Simulation summary

Cu4SnSb (F-43m, no. 216), substitutional magnesium impurity at the tin site, 1 in 4
functional: r2SCAN meta-GGA
substitution energy: -1.44 eV

Ba5Sn2Bi (Fmmm), P substituting for Bi, 1 in 4
functional: PET-OMAD-S (machine-learned potential)
substitution energy: 0.54 eV

NbW3S6Se2 (Imm2, no. 44), substitutional molybdenum impurity at the tungsten site (next to 6 S), 1 in 6
functional: DFT-LDA
remark: doubtful: it includes the strain energy of another functional's geometry
substitution energy: -0.21 eV

NbIrZn (P-62m, no. 189), substitutional lithium impurity at the zinc site, 1 in 9
functional: PET-OMat-S (machine-learned potential)
substitution energy: 0.52 eV

Cu3AsS4 (P-43m, no. 215), substitutional sodium impurity at the arsenic site, 1 in 4
functional: mBEEF
remark: doubtful: it includes the strain energy of another functional's geometry
substitution energy: -0.58 eV

B1 ZnO, substitutional calcium impurity at the zinc site, 1 in 27
functional: DFT (PBEsol)
substitution energy: -3.14 eV

Hf4Pd (I4/mmm, no. 139), substitutional molybdenum impurity at the hafnium site (13-fold site), 1 in 20
functional: DFT-LDA
remark: doubtful: it includes the strain energy of another functional's geometry
substitution energy: 1.01 eV

PtCu3 (Pm-3m, no. 221), substitutional iron impurity at the copper site, 1 in 24
functional: DFT-LDA
remark: doubtful: it includes the strain energy of another functional's geometry
substitution energy: 0.39 eV

Ti2Cu3Al3 (Pmmm, no. 47), substitutional tin impurity at the aluminum site (site 2 of 3), 1 in 12
functional: r2SCAN meta-GGA
substitution energy: 0.10 eV

TaB2 (P-3m1, no. 164), substitutional copper impurity at the tantalum site, 1 in 18
functional: r2SCAN meta-GGA
substitution energy: 1.98 eV

Al2PSb (Pmc21, no. 26), substitutional zinc impurity at the aluminum site (site 2 of 2), 1 in 16
functional: WC
remark: doubtful: it includes the strain energy of another functional's geometry
substitution energy: 0.97 eV

Pd12CuSn3 (P4/mmm, no. 123), substitutional bismuth impurity at the tin site (site 1 of 2), 1 in 6
functional: DFT (PBEsol)
substitution energy: 1.07 eV

Rb2AcOsO6 (Fm-3m, no. 225), substitutional strontium impurity at the rubidium site, 1 in 8
functional: DFT (PBEsol)
substitution energy: -2.17 eV

enargite-type Cu3SbS4, substitutional lithium impurity at the copper site (site 1 of 2), 1 in 12
functional: r2SCAN meta-GGA
substitution energy: -1.79 eV

rock-salt ScSe (Fm-3m, no. 225), substitutional indium impurity at the scandium site, 1 in 16
functional: DFT (PBEsol)
remark: doubtful
substitution energy: 2.91 eV

OsCd2C6N6 (P-31m, no. 162), substitutional oxygen impurity at the nitrogen site, 1 in 18
functional: r2SCAN meta-GGA
substitution energy: -0.15 eV

MgTiGa2 (P4/mmm, no. 123), substitutional aluminum impurity at the magnesium site, 1 in 8
functional: optB88-vdW
remark: doubtful: it includes the strain energy of another functional's geometry
substitution energy: -0.16 eV

NbPd9Ag2 (P4/mmm, no. 123), substitutional gold impurity at the palladium site (site 1 of 4), 1 in 18
functional: PET-MAD-S 1.6 (machine-learned potential)
substitution energy: 0.49 eV

Mg3ZnGe2O8 (R-3m, no. 166), substitutional silicon impurity at the germanium site, 1 in 4
functional: MACE-MPA-0+D3(BJ) (machine-learned potential)
substitution energy: -2.95 eV

Nb2Fe3Co (R-3m), Au substituting for Co, 1 in 4
functional: DFT (PBEsol)
substitution energy: 0.99 eV

Y4CuSeS2 (P2/m), P substituting for Se, 1 in 4
functional: r2SCAN meta-GGA
substitution energy: 0.36 eV

Ge3P4 (P-43m, no. 215), substitutional boron impurity at the germanium site, 1 in 24
functional: vdW-DF-C09
remark: doubtful: it includes the strain energy of another functional's geometry
substitution energy: 0.58 eV

Zn7S3Se4 (R3m), Cl substituting for Se (site 2 of 4), 1 in 12
functional: r2SCAN meta-GGA
substitution energy: 1.58 eV

AlB5N6 (C2, no. 5), substitutional gallium impurity at the boron site (site 2 of 3), 1 in 20
functional: r2SCAN meta-GGA
substitution energy: 2.46 eV